Calculated properties

Q: What does r2SCAN give for LiMg4Be6AlH24 in Cm?
A: The average volume per atom is 10 Å3/atom.